First-principles data

## bare ($\bar{1}$11) surface of monoclinic HfO$_2$, Si atom (bonded to 4 H, and to O of the surface) of intact adsorbed SiH4, 0.76 nm⁻² coverage
HSE06 ΔSCF on r2SCAN+rVV10 geometries results
remark: not checked against measurements; at best metastable, as a reacted form is lower
Si 2p3/2 binding energy shift relative to Si bonded to 4 H in gas-phase SiH$_4$: -1.26 eV

## bare β-Si3N4(0001), Si atom (in C6H14NSi; bonded to 2 H and N, and to N of the surface) of reacted SiH3(NiPr2) (split into C6H14NSi (on N and Si), H (on Si) and 2 × H (on N)), coverage 0.67 per nm²
PBEsol ΔSCF on r2SCAN+rVV10 geometries results
remark: not checked against measurements; the surface is metastable, as it has a lower form; other products may be lower
Si 2p3/2 binding energy shift relative to Si bonded to 3 H and N in gas-phase SiH$_3$(NiPr$_2$): 0.05 eV